Calculated properties

orthorhombic Au₈K₆Mg (space group Immm, No. 71); r²SCAN+rVV10, from the optical spectrum; ħω_p (Drude) 4.33 eV
rhombohedral Br₃Li₆Se₄Ta (space group R3, No. 146), temperature: 300, mass of: Ta, mass: 31.0; Boltzmann equation in the hybrid HSE06, with Ta's mass set to 31; coherence fraction κ_C/κ_L at room temperature (HSE06 phonon BTE, one element's mass changed) 5.08 %; relative contribution of four-phonon processes to the scattering of heat-carrying modes at room temperature, from the HSE06 Boltzmann transport equation with the atomic mass of one element modified 23.8 %; phonon mean free path at 50% cumulative lattice thermal conductivity at room temperature (BTE, HSE06, one element's mass changed) 59.0 nm; HSE06 phonon BTE thermal conductivity in the a direction at room temperature with a modified mass for one atomic species 2.86 W/(m K); κ_ph,b (300 K, HSE06 BTE, modified mass for one atomic species) 2.86 W/(m K); lattice thermal conductivity along the c axis at room temperature (BTE, HSE06) with the atomic mass of one element altered 2.76 W/(m K)
Ag4Pd4Au2Po4Te7 (space group C2/m); r²SCAN+rVV10; calculated band gap 0.00 eV
trigonal Co₂Fe₇ (space group P3̄m1, No. 164), (0001) slab; r2SCAN; surface energy 2.83 J/m^2
rhombohedral InS₂ (space group R3m, No. 160); rev-vdW-DF2; average volume per atom 21.6 Å^3/atom
orthorhombic BBeC₂LiMg (space group Pmma, No. 51); r2SCAN; ΔH_f -0.08 eV per atom
Nd2BiO (space group P4/nmm), (001) surface; r2SCAN; surface energy 0.60 J/m^2
orthorhombic tetraindium triselenide (space group Pnnm, No. 58), temperature: 600, bands: hse06, carriers: holes, doping: 19; strained cells' stresses (r²SCAN); longitudinal (P-wave) modulus fed into AMSET 50 GPa